Computed values

an O vacancy with added 2 H near the interface of Al2O3 on As-terminated In0.5Ga0.5As(001), 1.0 Å into the amorphous Al2O3 from interface 1, the upper As-terminated (001) face of In0.5Ga0.5As against Al2O3 by r2SCAN (remark: one site in one model; this method missed its lab check) => Al-H bond distance, charge state 0 1.563 Å, harmonic Al-H stretch frequency at charge 0 1987 cm-1, anharmonic ν̃(Al–H) stretch, charge state 0 1926 cm-1, harmonic ν(Al-D) at q = 0 1430 cm-1, anharmonic Al-D stretching frequency, charge state 0 1399 cm-1